DFT results

With r²SCAN, we obtain for VTiMnS4 [Cm, no. 8] (remark: doubtful) a ΔEf of -1.32 eV atom⁻¹.
Calculations on Ta2Hf2Se7Te [Pm, no. 6] with optB88-vdW yield a DOS near EF (about ±0.4 eV) of 0.376 states/eV per atom.
With GGA-PBEsol, we obtain for CaRbCO3F(11-20) [P-6m2, no. 187] (12.8 Å thick) an ionization potential of 5.61 eV.
With r²SCAN, we obtain for Sr3As2(010) [Immm, no. 71] (11.9 Å thick) a surface energy per unit area of 0.44 J/m2.
With r²SCAN, we obtain for a neutral missing boron atom (v_B) in MoZr2B6 [P6/mmm, no. 191] (27-atom simulation cell, with respect to the elemental phases) a formation energy of 1.75 eV.
Calculations on the (001) surface of Sc2ZrN3 [Immm] (14.3 Å film) with r²SCAN+D3(BJ) yield a surface energy per unit area of 3.18 J/m2.
With r²SCAN, we obtain for nickel substituting for copper (Ni_Cu) in AlTlCu2Se4 [I-42m, no. 121] (1/8 substitution) (remark: doubtful: the moment doesn't fit the electron count, so bands are partly filled on this k-mesh) a total magnetization of the cell of 1.518 Bohr magnetons and a largest atomic spin magnetic moment of 1.072 Bohr magnetons.
Calculations on Ga2Ag2Mg2Ba(10-11) [R-3m, no. 166] (11.6 Å thick) with LDA (remark: doubtful: it includes the strain energy of another functional's geometry) yield a surface energy per unit area of 1.04 J/m2.
With GGA-PBEsol, we obtain for a neutral missing oxygen atom (v_O) (4-fold site) in Sc2SiO5 [I41/amd, no. 141] (supercell of 32 atoms) (remark: doubtful: the moment doesn't fit the electron count, so bands are partly filled on this k-mesh) a calculated maximum gap around the Fermi energy of 2.320 eV and a calculated occupied-unoccupied gap of 0.000 eV.
Calculations on Mo10WTiTa4 [Cmmm, no. 65] with HSE yield a ΔEf of -0.15 eV atom⁻¹.
Calculations on a (001) film of MgPd2As (about 8 Å thick (on the ordered crystal's own axes), with In for the outermost Mg) with HSE12s yield a DOS near EF (about ±0.2 eV) of 0.359 states/eV per atom.
Calculations on a neutral S interstitial in MnSnIn4S8 [R3m] (28-atom cell) with GGA-PBEsol (remark: not the ground state) yield a largest displacement of a host atom of 1.591 Å.
Calculations on Ir2Ag6Ru [Immm, no. 71] with GGA-PBEsol yield a DOS near EF (about ±0.4 eV) of 0.935 states/eV per atom.
With MS-B86bl, we obtain for ZnSc6Te2 [P-62m, no. 189] a DOS near EF (about ±0.4 eV) of 1.057 states/eV per atom.
Calculations on AuPt5(110) [P4/mmm, no. 123] (7.9 Å thick) with GGA-PBEsol yield a calculated bandgap energy of 0.00 eV.
Calculations on the (110) surface of Hf2AgCu [P4mm] (7.0 Å film) with MACE-MPA-0 (machine-learned potential) yield a surface energy per unit area of 1.57 J/m2.
With PET-OMAD-S+D3(BJ) (machine-learned potential), we obtain for an atomically thin sheet of InSb3STe5 [Cm, no. 8] (2-layer slab) an energy of cleavage of 0.75 J/m2.
With N12, we obtain for a neutral molybdenum-on-tungsten antisite defect (Mo_W) in MoWTa6 [I4/mmm, no. 139] (supercell of 32 atoms) a DOS near EF (about ±0.4 eV) of 1.106 states/eV per atom.
With r²SCAN, we obtain for Cu substituting for Mg (site 1 of 2) in Mg2ZrFeRh4 [P4/mmm] (1 in 8) a lattice parameter a of 4.384 Å, a c of 6.184 Å, an average distance from the dopant site to its 8 nearest neighbors of 2.626 Å and a volume change per atom of -0.771 %.
With r²SCAN, we obtain for N substituting for O (site 2 of 6) in TaNbO5 [C2] (10% N) a lattice parameter a of 12.96 Å, a b-axis lattice constant of 4.888 Å, a c of 5.567 Å, an average distance from the dopant site to its 2 nearest neighbors of 1.984 Å and a volume change per atom of 1.539 %.
With HISS, we obtain for a film with its surfaces parallel to the (001) planes of NiIr2Ge4 (film thickness ~11 Å, plane indexed on the ordered lattice) an electron work function of 4.82 eV.
Calculations on the neutral chromium self-interstitial (Cr_i) in Cr2ScRbO8 [C2/m, no. 12] (36-atom simulation cell, with respect to the elemental phases) with GGA-PBEsol yield a formation energy of 0.95 eV.
With WC, we obtain for a (001) film of Au6Ag5In (about 12 Å thick ({110} on the underlying tetragonal axes)) an electron work function of 4.56 eV.
Calculations on Zn6Mg6Ca(10-11) [P6/mmm, no. 191] (12.6 Å thick) with optB88-vdW (remark: doubtful) yield a DOS near EF (about ±0.2 eV) of 0.363 states/eV per atom.
With N12, we obtain for UNa4O5(001) [I4/m, no. 87] (9.2 Å thick) a surface energy per unit area of 0.48 J/m2.
With SG4, we obtain for Mo2W3Nb(110) [P4/mmm, no. 123] (8.9 Å thick) an electron work function of 4.61 eV.
Calculations on Al3Ag7 [Pmm2, no. 25] with PET-MAD-S 1.6 (machine-learned potential) yield an average volume per atom of 16.8 A^3/atom.
Calculations on Al substituting for Cu in chalcopyrite CuGaTe2 [I-42d] (1 in 8) with GGA-PBEsol yield a calculated occupied-unoccupied gap of 0.000 eV.
Calculations on a neutral He interstitial in MgZnS2 [P-4m2] (under +1.5% of biaxial strain in the (001) plane, 32-atom cell) with GGA-PBEsol yield a largest displacement of a host atom of 0.068 Å.
Calculations on the (110) surface of Li2CaI4 [C2/m] (17.3 Å film) with HSE12s yield an ionization potential of 7.21 eV.
With HSE, we obtain for the (110) surface of TaNbVW [F-43m] (4.5 Å film) (remark: doubtful: it includes the strain energy of another functional's geometry) a surface energy per unit area of 2.85 J/m2.
With GGA-PBEsol, we obtain for α-ReCsO4(001) [I41/amd, no. 141] (14.7 Å thick) an ionization potential of 7.43 eV.